DFT-r2SCAN run on tetragonal GeSi3VW (#99), Ga at the Ge position, 1-in-4 replacement finished: lattice constant a = 3.194 Å, c-axis length = 7.902 Å, ⟨d⟩ from the doped site to its 10 NNs = 2.659 Å, volume change per atom = 0.113 %